With DFT-HSE06, we obtain for a substitutional manganese impurity in diamond-cubic Ge (at the measured lattice, charge -1, spin 2, about Cs symmetry, nucleus: Mn with 4 Ge at 2.46 to 2.50 Å, part of the defect and with the most spin) (remark: transition-metal guests' couplings missed their lab check; the orbital term is left out, and may be large) a principal ⁵⁵Mn hyperfine value (smallest in size) of -40.7 MHz, a principal ⁵⁵Mn hyperfine value (middle in size) of -44.3 MHz, a principal ⁵⁵Mn hyperfine value (largest in size) of -68.5 MHz and a core-polarization part of the isotropic ⁵⁵Mn hyperfine coupling of -265 MHz.